amorphous SiO2 surface with an OH density of 4.1 nm⁻², reaction O-H* + Si(nPr)(OMe)3 → O-Si(nPr)(OMe)2* + MeOH (first ligand exchange), 1.45 nm² cell | RPBE//r²SCAN+rVV10 (remark: not checked against measurements; one patch of a glass that a learned potential made) | adsorption energy before reaction (negative if bound): 0.05 eV | reaction energy (from the separated reactants to the separated products): -0.28 eV | reaction energy (from the separated reactants to the adsorbed products, before desorption): -0.21 eV | desorption energy of the gaseous product: -0.07 eV
Cl-covered Si(001)-2×1, reaction AsH3(g) + Cl* → AsH2* + HCl(g) (exchange with a surface group; the two bonds swap partners) at a surface Si atom, 2.36 nm² cell | HSE06-D3(BJ)//r²SCAN+rVV10 with a ωB97M-V cluster correction (remark: not checked against measurements) | adsorption energy before reaction (negative if bound): -0.17 eV | reaction energy (from the separated reactants to the separated products): 0.27 eV | reaction energy (from the separated reactants to the adsorbed products, before desorption): 0.44 eV